First-principles data

1. free pair of neutral magnesium and lutetium atoms, lowest electronic state found, head-on collision, by centre-of-mass energy: scalar-relativistic Hartree-Fock (remark: not checked against measurements) classical turning point at 1000 eV 0.534 Å, classical turning point at 3000 eV 0.3675 Å
2. orthorhombic Pca2₁ Hf0.5Zr0.5O2, (111) film at -3% biaxial strain, one quasi-random Hf16Zr16O64 cell, single domain, axis 1 the long one and 3 along the polarization as counted from fluorite: DFT-LDA (remark: not checked against measurements) piezoelectric stress constant e33 -2.56 C m⁻², piezoelectric stress constant e31 -0.93 C m⁻², piezoelectric stress constant e32 -1.84 C m⁻², piezoelectric stress constant e15 -0.09 C m⁻², piezoelectric stress constant e24 0.82 C m⁻²
3. beta-silicon nitride, silicon–nitrogen divacancy, charge -1, on the N site with 3 Si at 1.73 Å and the N site with 3 Si at 1.73 to 1.74 Å, atom: N with 1 N at 1.52 Å and 2 Si at 1.72 to 1.76 Å, part of the defect: r2SCAN ΔSCF (remark: such values missed their lab check) ΔEB(N 1s) relative to the perfect-crystal N site average 0.56 eV, initial-state contribution to the N 1s core-level shift relative to the average over N sites in the perfect crystal 0.64 eV, final-state relaxation contribution to the N 1s BE shift from the perfect-lattice N site average -0.08 eV
4. (0001)-oriented α-Al2O3 with a hydroxylated surface (15.3 bridging OH sites/nm²), band of the bend of OH bonded to two Al (the 3rd highest in wavenumber of 3 such; 2 modes per cell) at the reacting site before the step O-H* + O-HfCl3* → (O)2HfCl2* + HCl (earlier: HfCl4 binds at O-H and loses Cl as HCl), 1.4 nm² cell: rev-vdW-DF2 (remark: such values missed their lab check in r2SCAN+rVV10; less sure, as it couples to atoms that were held) intensity-weighted ⟨ν̃_harm⟩ 773 cm^-1